amorphous In-Zn-O with In:Zn = 1:1, Zn atom (bonded to 4 O; to 5 O without the defect; 1.91 Å from the defect) at an O vacancy (charge 0; the missing O was bonded to 1 In and 3 Zn; nearest metals Zn at 1.4 Å, Zn at 1.8 Å, Zn at 1.9 Å, In at 2.3 Å and Zn at 3.0 Å) / HSE06 on r²SCAN geometries (remark: such values missed their lab check; a learned potential made the glass) / quadrupole coupling C_Q of ⁶⁷Zn: 6.4 MHz
amorphous Ga-Zn-O with Ga:Zn = 2:1, Zn atom (bonded to 4 O; 3.81 Å from the defect) at an O vacancy holding two H (charge 0; as two H on metals; the missing O was bonded to 3 Ga; nearest metals Ga at 1.6 Å, Ga at 2.2 Å, Ga at 3.1 Å, Zn at 3.2 Å and Ga at 3.3 Å) / LAK on r²SCAN geometries (remark: such values missed their lab check; a learned potential made the glass) / quadrupole coupling C_Q of ⁶⁷Zn: 22.1 MHz
InGaZnO₄ in a low-density amorphous state at 5.53 g/cm³, Zn atom (neighbours O at 1.98, 2.05, 2.08 and 2.09 Å; H at 1.75 Å; nearest metal Ga at 3.03 Å; 1.75 Å from the defect) at interstitial H (charge -1; as H on metal; nearest metals Zn at 1.8 Å, In at 1.9 Å, Ga at 2.6 Å, Zn at 2.7 Å and Ga at 3.4 Å) / HSE06 on r²SCAN geometries (remark: such values missed their lab check; a learned potential made the glass; usually not the lowest form at this charge) / quadrupole coupling C_Q of ⁶⁷Zn: 19.4 MHz / field-gradient asymmetry η: 0.43
amorphous Ga-Zn-O with Ga:Zn = 1:5, Zn atom (bonded to 4 O; 3.36 Å from the defect) at an O vacancy (charge 0; the missing O was bonded to 1 Ga and 2 Zn; nearest metals Ga at 1.6 Å, Zn at 1.6 Å, Zn at 1.7 Å, Zn at 3.2 Å and Ga at 3.3 Å) / r²SCAN (remark: such values missed their lab check; a learned potential made the glass) / quadrupole coupling C_Q of ⁶⁷Zn: -29.6 MHz / field-gradient asymmetry η: 0.54